Computed values

Formula; Symmetry; Case; Theory; Remark; Result; observed
NaZnCdAlSe3S; P1; -; r2SCAN meta-GGA; -; "relative permittivity ε_r (electronic contribution, averaged over directions) 5.165; n_avg (long-wavelength limit, mean over directions) 2.273"; -
InGa5N5Sb; P3m1; -; PET-OMat-S (machine-learned potential); without LO-TO splitting; highest Γ-point phonon frequency 692 1/cm; -
BaAg2S2; P-3m1; -; r2SCAN meta-GGA; -; formation enthalpy -1.06 eV/atom; -
CsNa2Au3Bi2; R-3m; -; DFT (PBEsol); doubtful: it relaxed to a cell whose proportions differ from the given one's by over 8%; mean atomic volume 28.5 Å^3/atom; -
Rb2KPdCl6; I4/m; -; DFT (PBEsol); -; θ_D^el 152.7 K; -
hexagonal La2O3; P-3m1; uniaxial strain ε = +3% along [11-20]; r2SCAN meta-GGA; -; static k value 27.2; unstrained La2O3 (P-3m1): static permittivity 30 (approximate)
ordered Mg0.5Hg0.25Zn0.25S; R3m; -; vdW-DF2; -; conduction-band effective mass 0.17 m0; -
Sn2PbSi5; P-42m; at the lattice parameters of Sn2GeSi5; SevenNet-0 (machine-learned potential); -; lowest optical phonon frequency at Γ (imaginary shown as negative) 41.68 1/cm; -
A15 Nb3Au; -; -; r2SCAN meta-GGA; -; "mass per unit volume 11.14 g/cc; average nearest-neighbour interatomic distance 2.684 Å; unit-cell parameter a 5.214 Å; average of the 12 shortest interatomic distances from the Au site 2.915 Å"; a = 5.21 Å (A15)
Mo3Cu; Pm-3n; -; DFT (PBEsol); doubtful: the average over energy may be far from the value at the Fermi level itself, and can even change the other way; average DOS within approximately ±0.2 eV of the Fermi level 0.770 states/eV per atom; -
MnIrPtAu; Pmmm; -; r2SCAN meta-GGA; "not the ground state; without LO-TO splitting"; highest Γ-point phonon frequency 205 1/cm; -
ordered Cs0.5RbK0.5S; P-4m2; uniaxial strain ε = +2.4% along [100]; DSH; -; computed smallest direct gap 4.412 eV; -
NaLi2ScP2; P-3m1; -; HSEsol; -; mean atomic volume 16.3 Å^3/atom; -
LaY5Mo2O12; P1; -; HSE06 hybrid DFT; -; formation enthalpy -3.19 eV/atom; -
TlCdInBr6; P312; -; optB88-vdW; -; formation enthalpy -1.11 eV/atom; -
Pb2CdS2Se; P3m1; -; HSE12; -; mean atomic volume 25.2 Å^3/atom; -
CdPb5Se6; C2/m; -; DFT (PBEsol); -; mean atomic volume 27.4 Å^3/atom; -
KSr2SbO; P4/mmm; -; vdW-DF-C09; -; mean atomic volume 26.0 Å^3/atom; -
SrPb2Bi; P4/mmm; -; HSE06 hybrid DFT; -; mean atomic volume 31.8 Å^3/atom; -
Hf2TaNi; P4/mmm; -; optPBE-vdW; -; computed bandgap energy 0.00 eV; -
Co2Si2Ge; P-3m1; -; HSE06 hybrid DFT; -; lowest optical phonon frequency at Γ (imaginary shown as negative) 157.0 1/cm; -
ZnAc2O4; I4/mmm; -; DFT (PBEsol); -; conduction-band effective mass 0.49 m0; -
La2Ti4Pd3Rh; Amm2; -; DFT (PBEsol); doubtful: it relaxed to a cell whose proportions differ from the given one's by over 8%; mean atomic volume 19.9 Å^3/atom; -
BaCu2O2; I4_1/amd; sheared by +1.5% between the [100] and [001] axes; HSE06 hybrid DFT; without LO-TO splitting; highest Γ-point phonon frequency 608 1/cm; -
CeOHI; R-3m; -; HSE06+D3(BJ); -; mean atomic volume 17.2 Å^3/atom; -
K2CaMgF6; Fm-3m; at the lattice parameters of Rb2CaMgF6; PBE0-1/3; -; computed bandgap energy 10.47 eV; -
Sc3Sb2Se; Immm; -3.6% uniaxial deformation along [100], cell otherwise fixed; vdW-DF-cx; -; average DOS within approximately ±0.2 eV of the Fermi level 0.373 states/eV per atom; -
ordered Hf0.75Zr0.25AuAl; Imm2; -; r2SCAN meta-GGA; doubtful: the reference from which the result counts may be unsound; ZrAuAl–HfAuAl mixing energy (P-6m2 endmembers as reference) -0.572 meV per atom; -
HfTiZrNi4Sb4; I-4; -; HSE06 hybrid DFT; -; formation enthalpy -0.73 eV/atom; -
TaRuPt4; F-43m; on the lattice of TaRuNi4; AM05; -; average DOS within approximately ±0.2 eV of the Fermi level 0.766 states/eV per atom; -
SrAgGe3; Fmm2; -; r2SCAN meta-GGA; -; "cell length c 10.47 Å; mass per unit volume 6.258 g/cc; average nearest-neighbour interatomic distance 2.768 Å; average distance d_avg from Sr to the 18 nearest atoms 3.533 Å"; -
TaNbIn; I4mm; -; WC; -; "average DOS within approximately ±0.2 eV of the Fermi level 0.750 states/eV per atom; mean carrier speed at the Fermi energy 3.664 10⁵ m/s"; -